| Compound | Symmetry | System | Functional | Electron affinity (EA) [eV] |
|---|---|---|---|---|
| Zr₄S₇Se | No. 8 | atomically thin sheet, 3 ML | TASK | 4.98 |
| AlInPAs(100) surface | No. 31 | 6.1-Å-thick slab | PBEsol | 4.80 |
| In2TiF6 | C2/m | (010) surface, 7.5 Å film | PBEsol | 4.34 |
| CoCa₂TeO₆(010) surface | No. 14 | 8.4-Å-thick slab | PBEsol | 4.83 |